Zn4GeSTe4 (I4mm) was studied in HSE06 (remark: doubtful: it includes the strain energy of another functional's geometry), where its formation energy per atom equals -0.3 eV atom⁻¹. C10H12As2O4 (P-1) was studied in r2SCAN+D3(BJ), where its ρ equals 1.914 g/cm3, its mean distance to the closest neighbouring atom equals 1.234 Å, its lattice parameter a equals 5.668 Å, its unit-cell edge length b equals 6.580 Å, its c-axis length equals 8.533 Å and its mean bond length between the As site and its 2 nearest neighbours equals 1.511 Å.